First-principles data

MgHf2O5 (space group Cmcm, No. 63), native O interstitial by r2SCAN with HSE06 band edges → transition level above valence band (+2/+1) 0.50 eV, transition level below conduction band (+2/+1) 5.95 eV, transition level above valence band (+1/0) 0.77 eV, transition level below conduction band (+1/0) 5.69 eV, transition level above valence band (0/-1) 3.09 eV, transition level below conduction band (0/-1) 3.36 eV
Fr3Lu(PO4)2 (space group P-3m1, No. 164), Hf incorporated on the Lu sublattice, optimal growth conditions for forming the defect by r2SCAN with HSE06 band edges (remark: further charges may be stable) → formation energy with Fermi level at valence band top (charge +1) -3.61 eV